DFT results

Crystal & System & Theory & Remark & Result \\
\hline
amorphous Si3N4 with 4.3 F and 4.3 NH per nm² & reaction N-H* + RuCp2 → N-Ru(C5H5)* + CpH (RuCp2 = bis(cyclopentadienyl)ruthenium), 1.16 nm² cell, gas at 10 Pa & transition-state theory on HSE06-D3(BJ)//r²SCAN+rVV10 & r2SCAN+rVV10 missed its lab check on sticking probabilities; a higher saddle may lie on the way; its edge-sharing tetrahedra may be unusually reactive; one patch of a glass that a learned potential made; the product can fall back, so it assumes a further step that takes 1 s; the slab has a lower form & log10 of the net rate per site in s⁻¹ at 150 °C, ignoring competing reactions -24.1; log10 of the net rate per site in s⁻¹ at 250 °C, ignoring competing reactions -18.6; log10 of the net rate per site in s⁻¹ at 350 °C, ignoring competing reactions -15.0; log10 of the net rate per site in s⁻¹ at 450 °C, ignoring competing reactions -12.6 \\
amorphous HfO₂ with 6.7×10¹⁴ OH/cm² & tetrakis(dimethylamido)hafnium adsorbed on a full inhibitor layer of FC6H4NH2 (bound by FC6H4NH2 + OH* → C6H5NF* + H2O; 3.3 per nm²), slab cell with a surface area of 1.19 nm² & transition-state theory on optB88-vdW//r²SCAN+rVV10 & not checked against measurements; one patch of a glass that a learned potential made; with estimated vibrations & Arrhenius desorption activation energy of the intact molecule at 250 °C 1.02 eV; decadic logarithm of the molecular desorption rate constant in s⁻¹ at 150 °C 7.0; decadic logarithm of the molecular desorption rate constant in s⁻¹ at 250 °C 9.3; decadic logarithm of the molecular desorption rate constant in s⁻¹ at 350 °C 10.9 \\
(101) face of α-cristobalite (SiO₂) bearing 4.9 single silanol groups per square nanometer & reaction Mo(CO)6 → Mo(CO)5* + CO, slab cell with a surface area of 1.63 nm² & r²SCAN+rVV10 & - & Mo-O distance of the bond formed in the reaction, in the product geometry 2.33 Å \\
Mo(110) + (2×1)-O(3-fold hollow) at θ = 1/2 & tricarbonyl(trimethylenemethane)ruthenium adsorbed, slab cell with a surface area of 1.12 nm² & r²SCAN+rVV10 & a lower, reacted state exists & shortest distance from the molecule's C to the surface's Mo 2.20 Å; shortest distance from the molecule's O to the surface's Mo 2.16 Å; shortest distance from the molecule's Ru to the surface's Mo 3.04 Å; largest C-O bond stretch on adsorption 14 %; q_Bader of the adsorbed molecule -1.03 e \\
bare Ru(101̄0) slab & reaction Ru(EtCp)2 → C14H17Ru* + H* (by C-H scission; Ru(EtCp)2 = bis(ethylcyclopentadienyl)ruthenium) at a full inhibitor layer of aniline (bound by aniline → C6H6N* + ½ H2; 3.3 per nm²), less one molecule per cell,, slab cell with a surface area of 0.92 nm² & r²SCAN+rVV10 & r2SCAN+rVV10's magnetism here may be an artefact & partial charge of the reacting C atom at the transition state from Bader analysis -0.27 e; partial charge of the reacting H atom at the transition state from Bader analysis -0.03 e \\
(NH₂ + H)/Si(100)-(2×1) (1 NH₂ and 1 H per dimer, all NH₂ on the same side of the row) & tricarbonyl(trimethylenemethane)ruthenium adsorbed on a full inhibitor layer of butanethiol (bound by BuSH + NH2* → C4H9S* + NH3; 3.4 per nm²), 10 Pa gas pressure, 1.18 nm² cell & transition-state theory on r²SCAN+rVV10 & not checked against measurements; with estimated vibrations & lg θeq for molecular adsorption at 250 °C, with no reactions considered -9.9 \\
bare W(110) & reaction Mo(MeCp)(CO)2(NO) → Mo(MeCp)(CO)2(NO)* (between the inhibitors; Mo(MeCp)(CO)2(NO) = dicarbonyl(methylcyclopentadienyl)(nitrosyl)molybdenum) at a full inhibitor layer of butanethiol (bound by BuSH → C4H9S* + ½ H2; 6.1 per nm²), less one molecule per cell,, 1.48 nm² cell & r²SCAN+rVV10 & not checked against measurements; the reference layer relaxed to a lower form; the top may be a constrained point on the way into the layer & energy of the transition state with respect to the separated reactants 0.61 eV; activation barrier from the adsorbed state 1.26 eV \\
bare TiN(100) slab & reaction RuO4 → RuO3* + O* at a full inhibitor layer of butyltrihydroxysilane (bound by Si(nBu)(OH)3 → SiC4H11O3* + ½ H2; 5.6 per nm²), 10 Pa gas pressure, 1.78 nm² cell & transition-state theory on rev-vdW-DF2//r²SCAN+rVV10 & not checked against measurements; from a constrained structure, not a true saddle; with estimated vibrations & log10 of the first-order rate constant for reaction of the adsorbed species, in s⁻¹, at 250 °C -24.4 \\
bare Cu(111) & reaction Mo(PhEt)2 → MoC8H10* + C8H10* (Mo(PhEt)2 = bis(ethylbenzene)molybdenum), 1.48 nm² cell & r²SCAN+rVV10 & not checked against measurements; a structure isn't fully relaxed & energy of the adsorbed products relative to the separated reactants, with surface annealing -1.63 eV \\
Cu2O(100) with 5.6 bridging OH per nm² (a model of copper's native oxide), carrying the product of O-H* + Mo(NtBu)2(NMe2)2 → O-Mo(NtBu)2(NMe2)* + HNMe2 & reaction Mo(NtBu)2(NMe2)* + H2 → MoH(NtBu)(NHtBu)(NMe2)*, 10 Pa gas pressure, 1.43 nm² cell & transition-state theory on HSE06-D3(BJ)//r²SCAN+rVV10 & not checked against measurements; a higher saddle may lie on the way; with estimated vibrations & log10 of the first-order rate constant for reaction of the adsorbed species, in s⁻¹, at 250 °C 1.6 \\
Si0.5Ge0.5(100), with OH on each dimer's Si and H on its Ge, on alternate sides of the row & reaction Ge-H* + MoO2Cl2 → Ge-(MoO2Cl2·H)*, 1.22 nm² cell & rev-vdW-DF2//r²SCAN+rVV10 & not checked against measurements; one random arrangement of the alloy & reaction energy before product desorption, relative to the separated reactants -0.52 eV \\
hydroxylated m-ZrO₂(1̄11) with 4.5 nm⁻² bridging OH, after O-H* + MoO₂Br₂ → O-MoO₂Br* + HBr & reaction MoO2Br* + H2 → MoHO2* + HBr, slab cell with a surface area of 1.33 nm² & r²SCAN+rVV10 & the reference surface relaxed to a lower form & Mo-H distance of the bond formed in the reaction, in the product geometry 1.73 Å \\
W native oxide, modeled as a-WO₃ with 4.1 OH/nm² & tricarbonyl(trimethylenemethane)ruthenium adsorbed on a full inhibitor layer of 3-hexyne (bound by hexyne + H* → C6H11*; 2.7 per nm²), less one molecule per cell,, slab cell with a surface area of 1.46 nm² & rev-vdW-DF2//r²SCAN+rVV10 & not checked against measurements; one patch of a glass that a learned potential made & energy of molecular adsorption, with negative values meaning bound -0.59 eV \\
Ru(0001), with a full layer of H in fcc hollows versus amorphous SiO2 with 4.1 OH per nm² & initial uptake of tricarbonyl(trimethylenemethane)ruthenium with no inhibitor, precursor at 10 Pa & transition-state theory on optB88-vdW//r²SCAN+rVV10 (no better than guessing on published processes) & r2SCAN+rVV10 missed its lab check on sticking probabilities; first steps on ideal surfaces, not a film's selectivity; one patch of a glass that a learned potential made; the limits are for a further step that takes 1 s or no time; the reference surface relaxed to a lower form; the slab has a lower form; this approach missed its lab check on selectivity & lower bound of the common logarithm of the ratio of the uptake rate on H-covered Ru to that on SiO₂ at 250 °C -11.5; lower bound of the common logarithm of the ratio of the uptake rate on H-covered Ru to that on SiO₂ at 350 °C -11.6; upper bound on log10[r(H/Ru)/r(SiO₂)] at 250 °C -6.5; upper bound on log10[r(H/Ru)/r(SiO₂)] at 350 °C -3.3 \\